Calculated properties

When gaseous V(NtBu)Br3 (name: tribromo(tert-butylimido)vanadium) is calculated with ωB97X-D3(BJ), the r(V-N) is 1.566 angstrom, the distance from central V to ligand Br is 2.296 angstrom, the angle subtended at V by two Br atoms is 113 degrees and the angle subtended at V by Br and N is 105 degrees.